Calculated properties

SiH3N(C(CH3)(NCH(CH3)2))(CH(CH3)2)* → iPr-amd* + SiH3* on the Si-terminated CoSi2(111) surface, iPr-amd: N,N'-diisopropylacetamidinate by harmonic transition-state theory on r2SCAN+rVV10//rev-vdW-DF2 (remark: the same calculation in rev-vdW-DF2 missed its lab check on barriers; a lower, chelated state may have been missed) -> log10 of the forward rate constant in s⁻¹ (200 °C) 4.4, log10 of the forward rate constant in s⁻¹ (300 °C) 5.9, log10 of the forward rate constant in s⁻¹ (400 °C) 6.9
WC (space group P-6m2), nitrogen at an interstitial site (N_i), lowest-energy site, kick-out configuration with N on the C site, N coordinated by 1 C, host C displaced from lattice sites by DFT (r2SCAN) -> vibrational energy ħω of N in the fixed host (lowest of three modes) 88 meV, vibrational energy ħω of N in the fixed host (middle of three modes) 88 meV, vibrational energy ħω of N in the fixed host (highest of three modes) 155 meV
Zr-doped GaN (P63mc, 1.39% of Ga sites substituted, 6.1×10²⁰ cm⁻³), periodically repeated neutral dopants, lattice constants fixed at the undoped r2SCAN values, no SOC by DFT (r2SCAN) (remark: the same calculation in HSE06 missed its lab check) -> optical effective mass along c (undoped host with as many electrons in rigid bands) 0.343 m_e, optical effective mass perpendicular to c (undoped host with as many electrons in rigid bands) 0.386 m_e
C (space group Fd-3m), Mg on C's site next to N on C's site, charge 0, spin 1/2, about Cs symmetry, nucleus: C with 4 C at 1.49 to 1.56 Å and 1 Mg at 2.53 Å, 1.49 Å from the atom with the most spin, mean of 2 alike by r2SCAN on HSE06 geometries (remark: in a test radical the isotropic part was over 25% off the all-electron value) -> isotropic ¹³C hyperfine coupling a -14.8 MHz, axial ¹³C hyperfine coupling b (A∥ = a + 2b) 2.30 MHz